Calculated properties

## Mg4CdO5 in I4/m
WC results
remark: doubtful: it includes the strain energy of another functional's geometry
enthalpy of formation: -2.46 eV per atom

## AgSbO2 in C2/c
r²SCAN+D4 results
enthalpy of formation: -0.95 eV per atom

## Mg3CdPd6Si2 in R3m
BEEF-vdW results
enthalpy of formation: -0.59 eV per atom

## BaIn2SnO6 in #146
r²SCAN+D3(BJ) results
remark: doubtful: it includes the strain energy of another functional's geometry
enthalpy of formation: -2.10 eV per atom

## ordered Mg0.2Zn0.8Se0.8Te0.2 in #8
r²SCAN+D3(BJ)-ATM results
remark: doubtful: it includes the strain energy of another functional's geometry
enthalpy of formation: -0.89 eV per atom

## Sc2ZrZn in P4mm
PBEsol results
enthalpy of formation: -0.14 eV per atom

## RaAu2F6 in #71
PET-MAD-S 1.6 (machine-learned potential) results
enthalpy of formation: -2.12 eV per atom

## ordered AlP0.5As0.5 in #166
AM05 results
remark: doubtful: it includes the strain energy of another functional's geometry
enthalpy of formation: -0.19 eV per atom

## ZrZnGa in C2/m
PBEsol results
enthalpy of formation: -0.53 eV per atom

## NaAlBiH in P63mc
WC results
enthalpy of formation: -0.20 eV per atom

## Na3ScCl6 in #148
MACE-MPA-0 (machine-learned potential) results
enthalpy of formation: -2.05 eV per atom

## BaCa4Mg in P4/mmm
PBEsol results
enthalpy of formation: 0.00 eV per atom

## BeZn4Se5 in #119
SOGGA results
enthalpy of formation: -0.63 eV per atom

## Ag2CdGeSe4 in #82
PBEsol results
enthalpy of formation: -0.26 eV per atom

## Li2LaYSe4 in #10
WC results
enthalpy of formation: -1.72 eV per atom

## TaRhPb in F-43m
r²SCAN results
enthalpy of formation: -0.18 eV per atom

## Fr4AuBr3 in #65
HSE06 results
enthalpy of formation: -1.46 eV per atom

## CaNiPN in #129
revTPSS results
enthalpy of formation: -0.98 eV per atom

## Sr2NaLaIr in #123
revTPSS results
enthalpy of formation: -0.10 eV per atom

## YZnAsS in #166
PET-OMAD-S+D3(BJ) (machine-learned potential) results
enthalpy of formation: -1.20 eV per atom

## Y2PtPd in #225
vdW-DF3-opt2 results
enthalpy of formation: -1.09 eV per atom

## ordered Ta0.5Nb0.5Cr2C2N in #44
PBEsol results
enthalpy of formation: -0.39 eV per atom

## SrCaAuSb in F-43m
PBEsol results
enthalpy of formation: -0.89 eV per atom

## K2HfCl2I4 in C2/m
r²SCAN results
enthalpy of formation: -1.76 eV per atom